Computed values

We ran PBEsol on TiV₃C₃ [R3m] (+3% biaxial (0001) strain at constant perpendicular cell length) and found that its density of states N(E) averaged over approximately E_F ± 0.2 eV is 0.741 states/eV per atom, its strain energy is 27.71 meV per atom and its average in-plane normal stress (+ tensile, − compressive) is 14.02 GPa.

When Cu₇Ag [Fm3̄m] (fixed Pd₇Ag cell) is calculated with HSE06, the density of states N(E) averaged over approximately E_F ± 0.2 eV is 0.286 states/eV per atom, the single-crystal elastic constant C11 is 59.11 GPa and the single-crystal elastic constant C12 is 29.53 GPa.

We ran HSE06 on Heusler ScPt₂Al and found that its density of states N(E) averaged over approximately E_F ± 0.2 eV is 0.336 states/eV per atom and its average Fermi velocity is 9.291 10⁵ m/s.

When TiScO₃ [Pm3̄m] is calculated with r2SCAN, the density of states N(E) averaged over approximately E_F ± 0.2 eV is 0.568 states/eV per atom.

When YSc₂As₃ [I4/mmm] is calculated with vdW-DF-cx, the density of states N(E) averaged over approximately E_F ± 0.2 eV is 0.122 states/eV per atom.

When PdCdIn₄ [P4/mmm] is calculated with r2SCAN, the density of states N(E) averaged over approximately E_F ± 0.2 eV is 0.341 states/eV per atom.

We ran BEEF-vdW on TaAgZn₆ [P4/mmm] and found that its density of states N(E) averaged over approximately E_F ± 0.2 eV is 0.413 states/eV per atom.

We ran MS0 on 1T-VTe₂ (+3% biaxial (0001) strain at constant perpendicular cell length) and found that its density of states N(E) averaged over approximately E_F ± 0.2 eV is 0.550 states/eV per atom, its average Fermi velocity is 3.285 10⁵ m/s, its spin polarization P close to the Fermi level is 60.28 % and its largest atomic spin magnetic moment is 1.608 μB.

We ran r2SCAN+rVV10 on Ni₂CuTi₅ [Imm2] (fixed Ni₂CuAl₅ cell) and found that its density of states N(E) averaged over approximately E_F ± 0.2 eV is 1.214 states/eV per atom.

We ran TM on TiMo4 [C2/m] (+3% biaxial strain in the (010) plane) and found that its density of states N(E) averaged over approximately E_F ± 0.2 eV is 0.642 states/eV per atom.

When Zr₃S₃Se₂Te [P3m1] (-0.8% (0001) biaxial strain) is calculated with TM, the density of states N(E) averaged over approximately E_F ± 0.2 eV is 0.197 states/eV per atom.

When HfRh₅ [Cmmm] is calculated with v2-sregTM, the density of states N(E) averaged over approximately E_F ± 0.2 eV is 1.128 states/eV per atom.

We ran PBEsol+SOC on Li₇Cu [Fm3̄m] and found that its density of states N(E) averaged over approximately E_F ± 0.2 eV is 0.440 states/eV per atom.

We ran HSE06 on MgZr₄N₅ [Immm] (+3% biaxial (001) strain at constant perpendicular cell length) and found that its density of states N(E) averaged over approximately E_F ± 0.2 eV is 0.220 states/eV per atom, its strain energy is 37.83 meV per atom and its average in-plane normal stress (+ tensile, − compressive) is 16.21 GPa.

When Cs₂ZnCl₃F₂ [Amm2] is calculated with revTPSS, the density of states N(E) averaged over approximately E_F ± 0.2 eV is 1.097 states/eV per atom.

When Ge₂PbC₂ [C2/m] is calculated with PBEsol (remark: doubtful: the k-mesh, or the interpolation on it, may be too coarse), the density of states N(E) averaged over approximately E_F ± 0.2 eV is 0.304 states/eV per atom.

When CoPd₅ [R32] is calculated with LDA, the density of states N(E) averaged over approximately E_F ± 0.2 eV is 1.354 states/eV per atom, the spin polarization P close to the Fermi level is -58.82 % and the largest atomic spin magnetic moment is 2.065 μB.

When BaMn₂Al₂ [I4/mmm] (fixed BaMn₂Sn₂ cell) is calculated with r2SCAN, the density of states N(E) averaged over approximately E_F ± 0.2 eV is 0.903 states/eV per atom and the largest atomic spin magnetic moment is 4.429 μB.

When Co₂Ag₃Cu₃ [Amm2] (shear strain of +1.5% between the [010] and [001] directions) is calculated with PBEsol, the density of states N(E) averaged over approximately E_F ± 0.2 eV is 1.014 states/eV per atom, the spin polarization P close to the Fermi level is -70.81 %, the largest atomic spin magnetic moment is 1.542 μB, the strain energy is 0.714 meV per atom and the shear stress component is 1.155 GPa.

We ran PBEsol on Hf4BC3 [Pm-3m] (+1.6% uniaxial strain along [111]) and found that its density of states N(E) averaged over approximately E_F ± 0.2 eV is 0.265 states/eV per atom, its strain energy is 3.511 meV per atom and its uniaxial stress (+ tensile, − compressive) is 5.721 GPa.

We ran rev-vdW-DF2 on Cu₆CoNi [P6̄m2] and found that its density of states N(E) averaged over approximately E_F ± 0.2 eV is 0.561 states/eV per atom, its spin polarization P close to the Fermi level is -27.80 % and its largest atomic spin magnetic moment is 1.515 μB.

When Ti₂VNi₃ [R3̄m] (uniaxial strain ε = +2% along [11̄00]) is calculated with vdW-DF2, the density of states N(E) averaged over approximately E_F ± 0.2 eV is 1.435 states/eV per atom.

We ran r2SCAN on IrGe [Pnma] (at p = 6 GPa) and found that its density of states N(E) averaged over approximately E_F ± 0.2 eV is 0.490 states/eV per atom.

When PtCoO₂ [R3̄m] (shear strain of +2.25% between the [11̄00] and [0001] directions) is calculated with PBEsol, the density of states N(E) averaged over approximately E_F ± 0.2 eV is 0.177 states/eV per atom, the average Fermi velocity is 6.236 10⁵ m/s, the strain energy is 1.349 meV per atom and the shear stress component is 1.903 GPa.

When Ta₇Ni [I4/mmm] (at p = 1.5 GPa) is calculated with LDA, the density of states N(E) averaged over approximately E_F ± 0.2 eV is 0.742 states/eV per atom.

We ran LDA on ordered Hf₀.₅Ti₀.₅Zr₂Si₂ [P4/m] (+2% (001) biaxial strain) and found that its density of states N(E) averaged over approximately E_F ± 0.2 eV is 0.898 states/eV per atom.

When rutile CuF₂ [P4₂/mnm] is calculated with r2SCAN, the density of states N(E) averaged over approximately E_F ± 0.2 eV is 0.876 states/eV per atom.

When Rh₃MnAs₄ [Pm] is calculated with PBEsol, the density of states N(E) averaged over approximately E_F ± 0.2 eV is 0.326 states/eV per atom, the spin polarization P close to the Fermi level is 1.16 %, the G_Hill is 75.85 GPa, the modulus of elasticity (Hill average) is 199.4 GPa, the largest atomic spin magnetic moment is 0.933 μB and the Poisson's ratio (Voigt–Reuss–Hill average) is 0.315.

We ran PBEsol on RhSbS [Pmn21] (-0.75% uniaxial strain along [100]) and found that its density of states N(E) averaged over approximately E_F ± 0.2 eV is 0.056 states/eV per atom, its strain energy is 0.472 meV per atom and its uniaxial stress (+ tensile, − compressive) is -0.988 GPa.

When Ni3Cu2Al [C2/m] is calculated with LDA (VWN), the density of states N(E) averaged over approximately E_F ± 0.2 eV is 0.473 states/eV per atom.

When NbW2Ge2Si4 [Fmm2] is calculated with r2SCAN, the density of states N(E) averaged over approximately E_F ± 0.2 eV is 0.270 states/eV per atom.

When V₂CoNiSi₂ [P4̄m2] is calculated with AM05, the density of states N(E) averaged over approximately E_F ± 0.2 eV is 1.073 states/eV per atom and the largest atomic spin magnetic moment is 0.003 μB.